{"compound": "ZrMn2Se4", "space_group": "P-1", "method": "HSE06", "largest single-site spin moment (m_max) [μB]": 4.479}
{"compound": "Ag2Rh4Sc2B", "space_group": "I4/mmm", "method": "HSE06", "E_form [eV per atom]": -0.73}
{"compound": "PdRuV6", "space_group": "Pm-3", "system": "neutral Pd_Ru, relative to the pure elements, supercell of 32 atoms", "method": "r2SCAN+SOC", "remark": "doubtful: it includes the strain energy of another functional's geometry", "energy of formation [eV]": 0.58}
{"compound": "Ti3Nb2Ru5", "space_group": "P4/mmm", "system": "(101) surface, 6.0 Å film", "method": "r2SCAN+SOC", "remark": "doubtful: it includes the strain energy of another functional's geometry", "surface energy γ [J/m2]": 2.92}
{"compound": "Sc3NiAl3Si2", "space_group": "P-62m", "system": "(10-10) surface, 17.0 Å film", "method": "r²SCAN", "density of states within about 0.2 eV of the Fermi energy [states/eV per atom]": 0.380}
{"compound": "Rb2ScAgF6", "space_group": "R-3", "system": "neutral Sc-on-Ag antisite, 40-atom cell", "method": "PBEsol", "remark": "doubtful: the moment doesn't fit the electron count, so bands are partly filled on this k-mesh", "total spin moment per cell [μB]": 0.594, "largest single-site spin moment (m_max) [μB]": 0.457}
{"compound": "Rb4CaCdSn2", "space_group": "C2/m", "method": "WC", "remark": "doubtful: it includes the strain energy of another functional's geometry", "E_form [eV per atom]": -0.17}
{"compound": "Hf2CN", "space_group": "P4/nmm", "system": "(110) facet, 9.1 Å thin film", "method": "PBEsol", "remark": "doubtful", "vacuum work function [eV]": 2.96}
{"compound": "ReTaSi", "space_group": "P31m", "system": "neutral Re_Si (6-fold site), 27-atom supercell", "method": "r2SCAN+SOC", "density of states within about 0.4 eV of the Fermi energy [states/eV per atom]": 0.511}
{"compound": "Ni2Mn", "space_group": "I4_1/amd", "system": "(001) facet, 21.5 Å thin film", "method": "PBEsol", "mean nearest-neighbour distance [Å]": 2.454, "film thickness measured between the outermost atomic centers [Å]": 19.75, "smallest interatomic separation [Å]": 2.421}
{"compound": "Ni2NbTe2Se", "space_group": "P2_1/m", "system": "atomically thin sheet, 2L", "method": "r2SCAN+D3(BJ)", "cleavage energy Ecl [J/m2]": 0.48}
{"compound": "In2S3", "space_group": "R-3c", "system": "(11-20) facet, 6.6 Å thin film", "method": "PBEsol", "surface energy γ [J/m2]": 0.49}
{"compound": "NbBi2NaO6", "space_group": "P2_1/c", "method": "MACE-MPA-0 (machine-learned potential)", "compression modulus [GPa]": 70}
{"compound": "HfTi2V2N5", "space_group": "I4/mmm", "method": "MACE-MPA-0 (machine-learned potential)", "volume per atom [Å^3/atom]": 9.8}
{"compound": "AgRb2Cl7", "space_group": "C2/m", "system": "(010) facet, 10.3 Å thin film", "method": "HSE06", "EA [eV]": 6.00}
{"compound": "Mg3Cd2HgTe6", "space_group": "Cm", "system": "neutral Mg-on-Cd antisite (site 2 of 2), 36-atom cell, from the pure elements", "method": "r²SCAN", "energy of formation [eV]": -0.99}
{"compound": "Ta3HfC2As2", "space_group": "P3m1", "method": "PBEsol", "remark": "without LO-TO splitting", "top zone-centre optical mode [cm^-1]": 634}
{"compound": "W2Te3Se3", "space_group": "P-1", "method": "HSE06", "remark": "doubtful: it includes the strain energy of another functional's geometry", "ΔH_mix relative to WTe3 (Cmcm) and WSe3 (Cmcm) [meV atom⁻¹]": 18.34}
{"compound": "Nb2Mo2O11", "space_group": "R-3m", "system": "V substituting for Mo, 1 in 4", "method": "HSE06+D3(BJ)", "calculated largest Eg near the Fermi energy [eV]": 2.811, "calculated energy gap between occupied and unoccupied states [eV]": 0.000, "total spin moment per cell [μB]": 1, "largest single-site spin moment (m_max) [μB]": 0.196}
{"compound": "ZnCd2SeTe2", "space_group": "I-4m2", "method": "TASK", "me* [m_e]": 0.14}
{"compound": "Pb2CdS2Se", "space_group": "I4/mmm", "system": "Al substituting for Pb, 1 in 10", "method": "LDA", "remark": "doubtful: it includes the strain energy of another functional's geometry", "substitutional energy [eV]": -0.51}
{"compound": "AuCuCs2Br6", "space_group": "I4/mmm", "system": "(100) facet, 11.3 Å thin film", "method": "PBEsol", "calculated band gap [eV]": 0.53}
{"compound": "SnGe4Te5", "space_group": "Cm", "method": "rev-vdW-DF2", "directionally averaged hole effective mass (harmonic mean) [m_e]": 0.059}
{"compound": "Pt2CaGeSi", "space_group": "P4/nmm", "system": "(100) facet, 10.6 Å thin film", "method": "PET-OMAD-S (machine-learned potential)", "surface energy γ [J/m2]": 0.92}
{"compound": "Ti6NO2", "space_group": "P-31m", "method": "PBEsol+DMFT", "largest long-lived d-shell local moment in the paramagnetic state [μB]": 0.112, "maximum equal-time d-shell moment [μB]": 1.580}
{"compound": "TiCo7Al8", "space_group": "Cmmm", "system": "middle pair", "method": "SevenNet-0 (machine-learned potential)", "pair association energy (negative favors association) [eV]": 0.135}
{"compound": "Cr2Rh3", "space_group": "I4/mmm", "system": "neutral He interstitial, 25-atom cell", "method": "r²SCAN", "largest displacement magnitude among host-lattice atoms [Å]": 0.297}
{"compound": "Bi2Zn2Ba", "space_group": "I4/mmm", "system": "(100) facet, 5.0 Å thin film", "method": "SOGGA", "density of states within about 0.2 eV of the Fermi energy [states/eV per atom]": 0.647}
{"compound": "NbTaN2", "space_group": "P-3m1", "method": "rMS-RPBEl", "density of states within about 0.4 eV of the Fermi energy [states/eV per atom]": 0.276}
{"compound": "Ga2Mg4Sr", "space_group": "Cmmm", "method": "optB88-vdW", "calculated band gap [eV]": 0.00}
{"compound": "IrRuCa2O6", "space_group": "C2/m", "method": "r2SCAN+SOC", "density of states within about 0.4 eV of the Fermi energy [states/eV per atom]": 0.346, "largest single-site spin moment (m_max) [μB]": 1.406, "highest atom-resolved orbital moment mL in absolute value [μB]": 0.153}
{"compound": "Al5CuNi3Ir", "space_group": "P4mm", "method": "PBEsol", "density of states within about 0.2 eV of the Fermi energy [states/eV per atom]": 0.327, "isotropic shear modulus μ (Hill approximation) [GPa]": 85.86, "Hill-averaged Young's modulus [GPa]": 221.6, "elastic constant C11 [GPa]": 257.7, "elastic constant C12 [GPa]": 132.8, "elastic constant C13 [GPa]": 147.0}